crystal & functional & shortest interatomic distance across the interface [angstrom] & interface dipole barrier [eV] \\
\hline
film of CoSi2(110) on Sb2S3(101) & r2SCAN+rVV10 & 2.14 & -0.546 \\
film of MgPd(110) on hexagonal BN(0001) & r2SCAN+rVV10 & 3.25 & 0.873 \\
Fm-3m Au(100) on Fd-3m Ge(100) & r2SCAN+rVV10 & 2.52 & 0.531 \\
film of Rh(110) on Sr2B2O5(001) & r2SCAN+rVV10 & 2.14 & 2.05 \\
film of Mo(111) on Dy2O2Te(103) & r2SCAN+rVV10 & 2.00 & 0.823 \\
film of NiSb2(010) on Ca2Ge(011) & r2SCAN+rVV10 & 2.60 & 2.28 \\
film of CrO2(100) on MgO(100) & r2SCAN+rVV10 & 1.99 & 1.51 \\
I4/mcm CuAl2(101) on Fddd RuGa2(111), fit 2 & r2SCAN+rVV10 & 2.48 & 0.514 \\